Computed values

Compound, Symmetry, System, Method, Remark, Result
SrMoF6(110) surface, #87, film thickness 13.0 Å, BEEF-vdW, "doubtful: the average over energy may be far from the value at the Fermi level itself, and can even change the other way", DOS within ~0.2 eV of E_F 1.129 states/eV per atom
Hf5In(10-10) surface, #189, film thickness 4.7 Å, GGA-PBEsol, -, DOS within ~0.2 eV of E_F 1.831 states/eV per atom
CrRh8(100) surface, #139, film thickness 8.0 Å, vdW-DF-C09, -, DOS within ~0.2 eV of E_F 1.245 states/eV per atom
In5Ge, -, "slab model of the (010) surface, ~8 Å thick, outermost In replaced by Al", HSE06 hybrid DFT, -, DOS within ~0.2 eV of E_F 0.344 states/eV per atom
Zr3Se4(110) surface, #12, film thickness 10.4 Å, r2SCAN+SOC, -, DOS within ~0.2 eV of E_F 0.486 states/eV per atom
Ba3SnN, #194, -, rev-vdW-DF2, -, DOS within ~0.2 eV of E_F 0.878 states/eV per atom
Co2AuCuSn4(11-20) surface, #164, film thickness 10.1 Å, r2SCAN meta-GGA, -, DOS within ~0.2 eV of E_F 0.656 states/eV per atom
Ti4CoZn3, P4/mmm, -, HSEsol, -, DOS within ~0.2 eV of E_F 0.439 states/eV per atom
SrRh2Ga2, P4/nmm, -, HSE06 hybrid DFT, -, DOS within ~0.2 eV of E_F 0.348 states/eV per atom
TaNb2Mo3, #123, -, GGA-PBEsol, -, DOS within ~0.2 eV of E_F 0.584 states/eV per atom; G_Hill 91.20 GPa; Young's modulus E in the Hill approximation 242.7 GPa; C11 415.9 GPa; C12 147.5 GPa; C13 150.4 GPa
CaLa4Au5(101) surface, #123, film thickness 10.8 Å, GGA-PBEsol, -, DOS within ~0.2 eV of E_F 0.896 states/eV per atom
Ti2Nb3Ru5, #12, -, HSE06 hybrid DFT, -, DOS within ~0.2 eV of E_F 0.468 states/eV per atom
Ba4Mg3, #139, -, GGA-PBEsol, -, DOS within ~0.2 eV of E_F 0.892 states/eV per atom
RhPt2Ga2(10-10) surface, #164, film thickness 10.7 Å, r2SCAN meta-GGA, -, DOS within ~0.2 eV of E_F 0.276 states/eV per atom
Ta4Co5, -, "slab model of the (100) surface, ~12 Å slab cut parallel to {110} of the cubic parent structure, with Rh occupying the outermost Co sites", GGA-PBEsol, -, DOS within ~0.2 eV of E_F 0.785 states/eV per atom
PdPb2, -, "slab model of the (100) surface, ~14 Å thick, outermost Pb replaced by In", HSE06 hybrid DFT, -, DOS within ~0.2 eV of E_F 0.468 states/eV per atom